Simulation summary

DFT-r2SCAN predicts that tetragonal HgF [I4/mmm] has a minimum vertical gap E_g,dir of the model's initial r²SCAN bands of 3.04 eV.

DFT-HSE06 gives orthorhombic RuPo2 [Pnnm] a calculated smallest direct band-gap energy E_g,dir of 0.97 eV.